Calculations on XeF2 (110)/GeSb2Te4 (0001) with r²SCAN+rVV10 with HSE06 band edges yield a valence offset (film less substrate) of -3.25 eV.
With r²SCAN+rVV10, we obtain for a film of TaN (10-11) [P-6m2] on CaHCl (001) a shortest distance across of 2.57 Å and an interface dipole of 1.18 eV.
Calculations on the CuZn (110)/Si-terminated FeSi-structured CoSi (111) interface with r²SCAN+rVV10 yield a work of separation of 3.13 J/m², a work of adhesion (at most twice the metal's surface energy) of 3.13 J/m², a contact angle of 20 degrees and a spacing of 1.24 Å.
Calculations on KLaS2 (10-14) covered by BaAg5 (10-10) with r²SCAN+rVV10 with HSE06 band edges (remark: this method failed a lab check: a barrier's change between two metals on one substrate) yield an electron barrier of 1.11 eV and a hole barrier of 2.33 eV.
Calculations on Pb(001) on TiO2(101) (anatase structure) with r²SCAN+rVV10 (remark: this method failed a lab check: a work of adhesion's change between two substrates) yield a work of separation of 0.45 J/m², a work of adhesion (at most twice the metal's surface energy) of 0.45 J/m² and a contact angle of 93 degrees.
With r²SCAN+rVV10 with HSE06 band edges, we obtain for Cu2HgSiS4 (110)/Cu2O (111) a valence offset (film less substrate) of -0.18 eV and a conduction offset (film less substrate) of -0.49 eV.
With r²SCAN+rVV10 with HSE06 band edges, we obtain for AlInP2 (112) [zincblende (110)]/SrNb2O6 (010) a valence offset (film less substrate) of 3.13 eV and a conduction offset (film less substrate) of 0.80 eV.
With r²SCAN with HSE06 band edges, we obtain for IrSn deposited on Si (111) (remark: this method failed its lab check) an electron barrier of 0.55 eV and a hole barrier of 0.57 eV.
Calculations on HfPd3 deposited on GaAs (001) with r²SCAN yield an interface energy of 1.21 J/m².
With dielectric-dependent PBE0, we obtain for amorphous Lu2O3 on SiGe (remark: a learned potential made the glass; this method failed its lab check) a computed insulator gap of 5.494 eV.
With r²SCAN+rVV10 with HSE06 band edges, we obtain for Pm-3m CoGa(110) on P21/m Y2S3(10-1) (remark: this method failed a lab check: a barrier's change between two metals on one substrate) an electron barrier of 1.03 eV and a hole barrier of 1.32 eV.
Calculations on Au3In deposited on c-BN (110) with r²SCAN with HSE06 band edges (remark: this method failed its lab check) yield an electron barrier of 1.79 eV and a hole barrier of 3.99 eV.